At the r2SCAN level, H at the Rh(111)/α-quartz SiO2(0001) coincidence interface with O-terminated SiO2 (one solute atom per 0.81 nm², matched at 13:4 surface cells, rotated by 13.9°, SiO2 strained by -1.5% and -1.5%) (remark: not checked against measurements; an idealized interface, with no sites tried inside the SiO2; the host has moments that may be an artifact; the fracture surfaces are metastable; the bare oxygen-rich face may have a lower form) shows a free-surface segregation energy from an interstitial site in bulk Rh (negative if bound) (solute on the Rh fracture surface) of -2.27 eV.